{"compound": "an adlayer of CH3O on Al/Sc-terminated Al3Sc(111)", "system": "1.16 nm² cell", "method": "optB88-vdW//rev-vdW-DF2", "remark": "not checked against measurements", "adsorbate formation energy, averaged over all adsorbates at 0.9/nm², with respect to CH4(g), H2O(g) and H2(g) [eV]": -0.71, "adsorbate formation energy, averaged over all adsorbates at 3.4/nm², with respect to CH4(g), H2O(g) and H2(g) [eV]": -0.62, "adsorbate formation energy, averaged over all adsorbates at 5.2/nm², with respect to CH4(g), H2O(g) and H2(g) [eV]": -0.57, "adsorbate formation energy, averaged over all adsorbates at 6.9/nm², with respect to CH4(g), H2O(g) and H2(g) [eV]": -0.49, "adsorbate formation energy, averaged over all adsorbates at 8.6/nm², with respect to CH4(g), H2O(g) and H2(g) [eV]": -0.39, "adsorbate formation energy, averaged over all adsorbates at 10.3/nm², with respect to CH4(g), H2O(g) and H2(g) [eV]": -0.25}
{"compound": "Mo(110) surface with a 2,4-pentanedionate adlayer", "system": "1.12 nm² cell, acac: acetylacetonate", "method": "RPBE//rev-vdW-DF2", "remark": "not checked against measurements", "adsorbate formation energy, averaged over all adsorbates at 0.9/nm², with respect to CH4(g), H2O(g) and H2(g) [eV]": 4.81, "adsorbate formation energy, averaged over all adsorbates at 1.8/nm², with respect to CH4(g), H2O(g) and H2(g) [eV]": 4.77, "adsorbate formation energy, averaged over all adsorbates at 2.7/nm², with respect to CH4(g), H2O(g) and H2(g) [eV]": 5.33, "adsorbate formation energy, averaged over all adsorbates at 3.6/nm², with respect to CH4(g), H2O(g) and H2(g) [eV]": 5.89}
{"compound": "atomic N overlayer on the Co-Si co-terminated (110) face of CoSi2", "system": "slab area 1.21 × 10⁻¹⁴ cm² per cell", "method": "rev-vdW-DF2", "remark": "not checked against measurements; the surface itself rearranges; lies above a mixture of thinner and denser layers in rev-vdW-DF2", "ΔEf per adsorbate at 7.4 nm^-2 vs. N2(g), mean [eV]": -0.33}
{"compound": "Si-terminated ZrSi2(021) surface with an adsorbed layer of atomic zirconium (lattice constants c < a < b)", "system": "slab area 0.92 × 10⁻¹⁴ cm² per cell", "method": "RPBE//rev-vdW-DF2", "remark": "not checked against measurements; the surface itself rearranges; may be far too high, as forms that rebuild the surface were set aside", "E_f per adsorbate at 14.2 nm⁻² (average, referenced to bulk Zr) [eV]": 0.08}
{"compound": "an adlayer of CH3O on Si-terminated TiSi(210) (axes b < c < a)", "system": "0.97 nm² cell", "method": "rev-vdW-DF2", "remark": "not checked against measurements", "adsorbate formation energy, averaged over all adsorbates at 1.0/nm², with respect to CH4(g), H2O(g) and H2(g) [eV]": -0.14, "adsorbate formation energy, averaged over all adsorbates at 2.1/nm², with respect to CH4(g), H2O(g) and H2(g) [eV]": -0.15, "adsorbate formation energy, averaged over all adsorbates at 3.1/nm², with respect to CH4(g), H2O(g) and H2(g) [eV]": -0.12, "adsorbate formation energy, averaged over all adsorbates at 4.1/nm², with respect to CH4(g), H2O(g) and H2(g) [eV]": -0.11, "adsorbate formation energy, averaged over all adsorbates at 6.2/nm², with respect to CH4(g), H2O(g) and H2(g) [eV]": 0.00, "adsorbate formation energy, averaged over all adsorbates at 8.2/nm², with respect to CH4(g), H2O(g) and H2(g) [eV]": 0.13}
{"compound": "Al-terminated Al3Ti(110) with an adlayer of O atoms", "system": "slab area 1.4 × 10⁻¹⁴ cm² per cell", "method": "rev-vdW-DF2", "remark": "not checked against measurements; the surface itself rearranges", "ΔEf per adsorbate at 19.3 nm^-2 vs. O2(g), mean [eV]": -4.44}
{"compound": "an adlayer of SiH on Ru(10-15)", "system": "1.35 nm² cell", "method": "rev-vdW-DF2", "average formation energy per adsorbate with respect to SiH4 and H2 gases, 0.7 adsorbates/nm² [eV]": -2.53, "average formation energy per adsorbate with respect to SiH4 and H2 gases, 5.9 adsorbates/nm² [eV]": -2.27, "average formation energy per adsorbate with respect to SiH4 and H2 gases, 8.9 adsorbates/nm² [eV]": -2.03, "average formation energy per adsorbate with respect to SiH4 and H2 gases, 10.3 adsorbates/nm² [eV]": -1.97, "average formation energy per adsorbate with respect to SiH4 and H2 gases, 11.8 adsorbates/nm² [eV]": -1.92, "average formation energy per adsorbate with respect to SiH4 and H2 gases, 13.3 adsorbates/nm² [eV]": -1.71}
{"compound": "an adlayer of atomic F on Rh(111)", "system": "1.01 nm² cell", "method": "RPBE//rev-vdW-DF2", "ΔEf per adsorbate at 13.9 nm^-2 vs. F2(g), mean [eV]": -1.79, "ΔEf per adsorbate at 15.9 nm^-2 vs. F2(g), mean [eV]": -1.61}
{"compound": "CHC(ads) on Ir(111)", "system": "slab area 1.03 × 10⁻¹⁴ cm² per cell", "method": "optB88-vdW//rev-vdW-DF2", "remark": "the surface itself rearranges; at best metastable in rev-vdW-DF2; lies above a mixture of thinner and denser layers in rev-vdW-DF2", "average formation energy per adsorbate with respect to CH4 and H2 gases, 7.8 adsorbates/nm² [eV]": 3.40}
{"compound": "surface-bound CH on the Al-terminated (001) plane of theta-phase CuAl2", "system": "slab area 1.46 × 10⁻¹⁴ cm² per cell", "method": "rev-vdW-DF2", "remark": "not checked against measurements; the surface itself rearranges", "average formation energy per adsorbate with respect to CH4 and H2 gases, 9.6 adsorbates/nm² [eV]": 1.04}
{"compound": "an adlayer of acac on Al-terminated RuAl(100)", "system": "1.61 nm² cell, acac: acetylacetonate", "method": "RPBE//rev-vdW-DF2", "remark": "not checked against measurements", "adsorbate formation energy, averaged over all adsorbates at 0.6/nm², with respect to CH4(g), H2O(g) and H2(g) [eV]": 4.81, "adsorbate formation energy, averaged over all adsorbates at 2.5/nm², with respect to CH4(g), H2O(g) and H2(g) [eV]": 4.66, "adsorbate formation energy, averaged over all adsorbates at 3.1/nm², with respect to CH4(g), H2O(g) and H2(g) [eV]": 4.89, "adsorbate formation energy, averaged over all adsorbates at 3.7/nm², with respect to CH4(g), H2O(g) and H2(g) [eV]": 5.40, "adsorbate formation energy, averaged over all adsorbates at 5.0/nm², with respect to CH4(g), H2O(g) and H2(g) [eV]": 6.23}
{"compound": "an adlayer of N(CH3)2 on Si-terminated HfSi(210) (axes b < c < a)", "system": "1.07 nm² cell", "method": "optB88-vdW//rev-vdW-DF2", "remark": "not checked against measurements; the surface itself rearranges", "adsorbate formation energy, averaged over all adsorbates at 6.5/nm², with respect to CH4(g), NH3(g) and H2(g) [eV]": 1.66}
{"compound": "SiH3/NbSi2(10-12) adlayer system with Si termination", "system": "slab area 1.53 × 10⁻¹⁴ cm² per cell", "method": "rev-vdW-DF2", "remark": "not checked against measurements; the surface itself rearranges; at best metastable in rev-vdW-DF2", "average formation energy per adsorbate with respect to SiH4 and H2 gases, 8.5 adsorbates/nm² [eV]": -0.40}
{"compound": "SiF adsorbed on Ni-terminated δ-Ni2Si(100) (axes b < a < c)", "system": "slab area 1.05 × 10⁻¹⁴ cm² per cell", "method": "RPBE//rev-vdW-DF2", "remark": "not checked against measurements; the surface itself rearranges", "adsorbate formation energy, averaged over all adsorbates at 12.4/nm², with respect to HF(g), SiH4(g) and H2(g) [eV]": -1.07, "adsorbate formation energy, averaged over all adsorbates at 13.4/nm², with respect to HF(g), SiH4(g) and H2(g) [eV]": -0.96}
{"compound": "Ti adatom overlayer on Si/Ti-terminated Ti5Si3(0001)", "system": "slab area 1.44 × 10⁻¹⁴ cm² per cell", "method": "optB88-vdW//rev-vdW-DF2", "remark": "not checked against measurements; lies above a mixture of thinner and denser layers in rev-vdW-DF2; its magnetic state may differ from rev-vdW-DF2's", "E_f per adsorbate at 6.9 nm⁻² (average, referenced to bulk Ti) [eV]": 0.07, "E_f per adsorbate at 8.3 nm⁻² (average, referenced to bulk Ti) [eV]": 0.10, "E_f per adsorbate at 9.7 nm⁻² (average, referenced to bulk Ti) [eV]": 0.11, "E_f per adsorbate at 11.1 nm⁻² (average, referenced to bulk Ti) [eV]": 0.11}
{"compound": "CN(ads) on W(110)", "system": "slab area 1.14 × 10⁻¹⁴ cm² per cell", "method": "r2SCAN+rVV10//rev-vdW-DF2", "adsorbate formation energy, averaged over all adsorbates at 6.1/nm², with respect to CH4(g), NH3(g) and H2(g) [eV]": 0.65, "adsorbate formation energy, averaged over all adsorbates at 7.0/nm², with respect to CH4(g), NH3(g) and H2(g) [eV]": 0.72}
{"compound": "adsorbed layer of B atoms on Cu(111)", "system": "slab area 0.9 × 10⁻¹⁴ cm² per cell", "method": "RPBE//rev-vdW-DF2", "average formation energy per adsorbate with respect to BH3 and H2 gases, 1.1 adsorbates/nm² [eV]": 1.16, "average formation energy per adsorbate with respect to BH3 and H2 gases, 23.3 adsorbates/nm² [eV]": -0.54}
{"compound": "an adlayer of acac on Ni(111)", "system": "1.32 nm² cell, acac: acetylacetonate", "method": "optB88-vdW//rev-vdW-DF2", "remark": "not checked against measurements", "adsorbate formation energy, averaged over all adsorbates at 0.8/nm², with respect to CH4(g), H2O(g) and H2(g) [eV]": 4.07, "adsorbate formation energy, averaged over all adsorbates at 1.5/nm², with respect to CH4(g), H2O(g) and H2(g) [eV]": 4.10, "adsorbate formation energy, averaged over all adsorbates at 2.3/nm², with respect to CH4(g), H2O(g) and H2(g) [eV]": 4.16, "adsorbate formation energy, averaged over all adsorbates at 3.0/nm², with respect to CH4(g), H2O(g) and H2(g) [eV]": 4.32, "adsorbate formation energy, averaged over all adsorbates at 3.8/nm², with respect to CH4(g), H2O(g) and H2(g) [eV]": 4.61, "adsorbate formation energy, averaged over all adsorbates at 4.5/nm², with respect to CH4(g), H2O(g) and H2(g) [eV]": 4.85}
{"compound": "an adlayer of atomic O on Ni/Si-terminated NiSi(010) (axes b < a < c)", "system": "1.16 nm² cell", "method": "rev-vdW-DF2", "remark": "not checked against measurements", "ΔEf per adsorbate at 0.9 nm^-2 vs. O2(g), mean [eV]": -3.66, "ΔEf per adsorbate at 3.5 nm^-2 vs. O2(g), mean [eV]": -3.65}
{"compound": "CH(ads) on Co(0001)", "system": "slab area 0.85 × 10⁻¹⁴ cm² per cell", "method": "RPBE//rev-vdW-DF2", "remark": "not checked against measurements", "average formation energy per adsorbate with respect to CH4 and H2 gases, 18.8 adsorbates/nm² [eV]": 1.99}
{"compound": "an adlayer of atomic O on Si-terminated hexagonal MoSi2(10-11)", "system": "1.07 nm² cell", "method": "RPBE//rev-vdW-DF2", "remark": "not checked against measurements; lies above a mixture of thinner and denser layers in rev-vdW-DF2", "ΔEf per adsorbate at 3.7 nm^-2 vs. O2(g), mean [eV]": -3.11, "ΔEf per adsorbate at 9.4 nm^-2 vs. O2(g), mean [eV]": -3.19}
{"compound": "Cp-covered Si-terminated TaSi2(10-12)", "system": "slab area 2.04 × 10⁻¹⁴ cm² per cell", "method": "rev-vdW-DF2", "remark": "not checked against measurements", "average formation energy per adsorbate with respect to CH4 and H2 gases, 0.5 adsorbates/nm² [eV]": 5.18, "average formation energy per adsorbate with respect to CH4 and H2 gases, 1.0 adsorbates/nm² [eV]": 5.21, "average formation energy per adsorbate with respect to CH4 and H2 gases, 1.5 adsorbates/nm² [eV]": 5.32, "average formation energy per adsorbate with respect to CH4 and H2 gases, 2.0 adsorbates/nm² [eV]": 5.39, "average formation energy per adsorbate with respect to CH4 and H2 gases, 2.9 adsorbates/nm² [eV]": 5.49, "average formation energy per adsorbate with respect to CH4 and H2 gases, 3.4 adsorbates/nm² [eV]": 5.54}
{"compound": "an adlayer of CHC on Al-terminated Al3Ta(110)", "system": "1.4 nm² cell", "method": "RPBE//rev-vdW-DF2", "remark": "not checked against measurements; the surface itself rearranges", "average formation energy per adsorbate with respect to CH4 and H2 gases, 2.9 adsorbates/nm² [eV]": 3.78, "average formation energy per adsorbate with respect to CH4 and H2 gases, 4.3 adsorbates/nm² [eV]": 3.77, "average formation energy per adsorbate with respect to CH4 and H2 gases, 7.2 adsorbates/nm² [eV]": 3.90}
{"compound": "Si-terminated Mo3Si(110) with an adlayer of C atoms", "system": "slab area 1.35 × 10⁻¹⁴ cm² per cell", "method": "rev-vdW-DF2", "remark": "not checked against measurements; the surface itself rearranges", "average formation energy per adsorbate with respect to CH4 and H2 gases, 8.9 adsorbates/nm² [eV]": 1.97, "average formation energy per adsorbate with respect to CH4 and H2 gases, 9.6 adsorbates/nm² [eV]": 2.00, "average formation energy per adsorbate with respect to CH4 and H2 gases, 10.3 adsorbates/nm² [eV]": 2.04, "average formation energy per adsorbate with respect to CH4 and H2 gases, 11.1 adsorbates/nm² [eV]": 2.06, "average formation energy per adsorbate with respect to CH4 and H2 gases, 12.6 adsorbates/nm² [eV]": 2.13}